With r2SCAN+rVV10, we obtain for Ce3Au3Sb4 (cerium gold antimonide) (I-43d) a volume per atom of 26 A^3/atom.
Calculations on C9H4Br3N (P2_1/c) with r2SCAN+rVV10 yield a formation energy per atom of 0.1 eV atom⁻¹.
With r2SCAN, we obtain for Sr2SnO2S2 (C2/m) a VB1–VB2 splitting of 0.42 eV.
Calculations on Gd2(CO3)3 (I2_13) with r2SCAN yield a J_s of 0.83 T.
Calculations on Ti8C3N2 (C2/m) with r2SCAN yield a mean atoms-in-molecules (AIM) basin volume for Ti of 11.6 Å³, a mean atoms-in-molecules (AIM) basin volume for C of 13.3 Å³ and a mean atoms-in-molecules (AIM) basin volume for N of 11.8 Å³.
With r2SCAN, we obtain for PbP2O7 (P2_1) a nearest-neighbour P–O distance of 1.51 angstrom and a nearest-neighbour Pb–O distance of 2.13 angstrom.
With r2SCAN shifted to the HSE06 gap, we obtain for ZnVAsO6 (P-31c) a refractive index for 589 nm light polarised normal to the c axis of 2.66 and a n_c(589 nm) of 2.44.
With r2SCAN, we obtain for the Sc-Cu-Au compound Sc8Cu2Au (C2/m) a ρλ along the worst axis of 99.3 ×10⁻¹⁶ Ω m².
With r2SCAN+U+rVV10, we obtain for CsTmMnCl6 (cesium thulium manganese chloride) (P312) a nearest-neighbour Mn–Cl distance of 2.55 angstrom, a nearest-neighbour Tm–Cl distance of 2.59 angstrom and a nearest-neighbour Cs–Cl distance of 3.43 angstrom.
Calculations on EuCuScS3 (Cmcm) with r2SCAN yield a mean atoms-in-molecules (AIM) basin volume for Eu of 19.2 Å³, a mean atoms-in-molecules (AIM) basin volume for Cu of 12.2 Å³, a mean atoms-in-molecules (AIM) basin volume for Sc of 10.2 Å³ and a mean atoms-in-molecules (AIM) basin volume for S of 25.2 Å³.
Calculations on Y2Co2SnSiC (Cm) with r2SCAN yield a mean atoms-in-molecules (AIM) basin volume for Y of 15.2 Å³, a mean atoms-in-molecules (AIM) basin volume for Co of 14.3 Å³, a mean atoms-in-molecules (AIM) basin volume for Sn of 25.6 Å³, a mean atoms-in-molecules (AIM) basin volume for Si of 20.5 Å³ and a mean atoms-in-molecules (AIM) basin volume for C of 13.4 Å³.
Calculations on the La-Pd-In compound La2Pd9In (Cmmm) with r2SCAN yield a Re(ε) at 633 nm of -4.7 and an ε_2 at 633 nm of 23.
Calculations on Ag3Pt3Te8 (silver platinum telluride) (R-3m) with r2SCAN+rVV10 yield a volume per atom of 27 A^3/atom.
Calculations on CaAg2MgF6 (calcium silver magnesium fluoride) (P2_1/c) with r2SCAN yield a mean atoms-in-molecules (AIM) basin volume for Ag of 18.9 Å³, a mean atoms-in-molecules (AIM) basin volume for Ca of 11.2 Å³, a mean atoms-in-molecules (AIM) basin volume for Mg of 4.4 Å³ and a mean atoms-in-molecules (AIM) basin volume for F of 13.5 Å³.
With r2SCAN, we obtain for HoMoC2 (holmium molybdenum carbide) (Pnma) a Re(ε) at 633 nm of 4.0 and an ε_2 at 633 nm of 20.
Calculations on Ag3Mn2Br8 (silver manganese bromide) (C2/m) with r2SCAN+U+rVV10 yield a volume per atom of 28 A^3/atom.
With r2SCAN+rVV10, we obtain for YScSb2 (yttrium scandium antimonide) (P4/mmm) an unscreened plasma frequency of 2.18 eV, a root-mean-square Fermi velocity of 6.27 ×10⁵ m/s, a product of resistivity and mean free path of 67.4 ×10⁻¹⁶ Ω m², a plasma frequency along the direction where it is lowest of 2.06 eV, an ω_p,max of 2.39 eV and a product of resistivity and electron mean free path along the most favourable axis of 57.2 ×10⁻¹⁶ Ω m².
Calculations on Mo17O47 (P1) with r2SCAN+U yield a J_s of 0.004 T and a spin polarization at E_F of -1 %.
With r2SCAN, we obtain for NiAs-type chromium monotelluride (P6_3/mmc) a CIELAB lightness L* of 52, an a* value of 5, a b* value of -3 and a chroma C* of 6.
With r2SCAN+rVV10, we obtain for C2H7ClN4S (P2_1/c) a formation energy per atom of -0.3 eV atom⁻¹.
With r2SCAN, we obtain for RhTi3S6 (rhodium titanium sulfide) (R-3) an average Bader charge of Rh of 0.50 e, an average Bader charge of Ti of 1.74 e and an average Bader charge of S of -0.96 e.
With HSE06, we obtain for Ca2PuI6 (calcium plutonium iodide) (C2/m) a calculated E_g of 1.0 eV.
With r2SCAN, we obtain for BaPb2F6 (barium lead fluoride) (C2/m) an average electron effective mass of 1.10 m0.
Calculations on the Sr-Mg-Pt compound SrMgPt4 (F-43m) with r2SCAN yield a shortest Pt–Pt distance of 2.69 angstrom, a nearest-neighbour Mg–Pt distance of 3.17 angstrom and a nearest-neighbour Sr–Pt distance of 3.17 angstrom.
With r2SCAN, we obtain for RhTi3Te6 (rhodium titanium telluride) (R-3) an electric field gradient V_zz at Rh of -0.16 ×10²¹ V/m², a (V_xx − V_yy)/V_zz at the Rh site of 0.00, an electric field gradient V_zz at Te of 16.4 ×10²¹ V/m² and a (V_xx − V_yy)/V_zz at the Te site of 0.05.
With r2SCAN, we obtain for Ca2RhO3 (Immm) an average Bader charge of Ca of 1.55 e, an average Bader charge of Rh of 0.79 e and an average Bader charge of O of -1.30 e.
With r2SCAN+rVV10, we obtain for Cs2NaBi (Cmcm) a DOS effective mass m_d* of the conduction band of 0.16 m0, a CB effective density of states at 300 K of 1.6e+18 cm⁻³, an energy separation between the two lowest conduction bands of 0.81 eV, a m_h* of 3.0 m0, a m*_DOS,h of 7.8 m0 and an effective density of states at the valence band edge at 300 K of 5.5e+20 cm⁻³.
Calculations on Mg2Ag7InSb2 (magnesium silver indium antimonide) (Cmmm) with r2SCAN yield a hyperbolic spectral bandwidth Δ(ħω) of 0.00 eV and a mean imaginary dielectric constant ε₂ due to interband transitions at wavelengths of 800 to 2500 nm of 50.
With r2SCAN+rVV10, we obtain for AgSn2Te4 (silver tin telluride) (R-3m) an ε_2^inter(3 eV) of 20 and an ε_2^inter(5 eV) of 5.1.
With r2SCAN, we obtain for TmAsS (Pnma) a formation energy per atom of -1.8 eV atom⁻¹.
Calculations on KSb2O4(PO4) (C2/c) with r2SCAN yield a DOS effective mass m_d* of the conduction band of 0.51 m0, a CB effective density of states at 300 K of 9.2e+18 cm⁻³, an energy separation between the two lowest conduction bands of 0.50 eV, a m_h* of 8.5 m0, a m*_DOS,h of 12 m0 and an effective density of states at the valence band edge at 300 K of 1e+21 cm⁻³.
Calculations on ScCoSi3 (scandium cobalt silicide) (Cmmm) with r2SCAN yield a B_0 of 139 GPa.